Simulation summary

Task: estimate the DFT (PBEsol) result for zinc replacing indium in Pd8In2Bi in Cmmm (1 in 6).
Answer: substitution energy 0.72 eV

Task: estimate the hybrid DFT (HSE06) result for Pt3Ag2 in P-3m1.
Answer: theoretical band gap 0.00 eV

Q: What does HSE12s give for the (110) surface plane of Fe5AlSi4 in P4/mmm (7.8 Å film)?
A: The theoretical band gap is 0.00 eV.

Q: What does LDA (VWN) give for SrY4Se5 in R-3m?
A: The density of states within about 0.4 eV of the Fermi level is 0.424 states/eV per atom.

Q: What does vdW-DF-cx give for the (10-10) surface plane of Au7Cu2 in P-62m (13.3 Å film) (remark: doubtful: it includes the strain energy of another functional's geometry)?
A: The surface energy is 1.58 J/m2.

Task: estimate the MACE-MPA-0 (machine-learned potential) result for silver replacing platinum (site 3 of 3) in Y2Pt3Pd3 in Pmmm (1 in 12).
Answer: substitution energy 0.62 eV

Task: estimate the DFT (r2SCAN) result for Ag2AlGaSSe3 in P1.
Answer: hole mass (harmonic mean over directions) 0.463 m_e, median energy of the optical transitions 5.603 eV and energy of mixing from Ag2Al2SSe3 and Ag2Ga2SSe3 in the C2 structure 1.427 meV/atom

Q: What does DFT (PBEsol) give for Mg2AgGaS4 in I-42m?
A: The theoretical smallest direct gap is 2.075 eV.

Task: estimate the hybrid DFT (HSE06) result for phosphorus replacing germanium (site 6 of 7) in Sn8Ge7Si in P1 (1 in 14).
Answer: density of states within about 0.4 eV of the Fermi level 0.108 states/eV per atom

Task: estimate the rev-vdW-DF2 result for a neutral sulfur-on-platinum antisite in SnPtS4 in P3m1 (24-atom cell).
Answer: mean outward shift of the defect site's first shell of neighbours 0.084 Å and largest shift of a host atom 0.108 Å

Q: What does PBEsol+D3(BJ) give for SrLaAuSTe2 in Cmcm?
A: The theoretical band gap is 0.79 eV.

Q: What does vdW-DF2 give for the (010) surface plane of Cu2GeO3 in Cc (10.6 Å film)?
A: The electron affinity is 5.66 eV.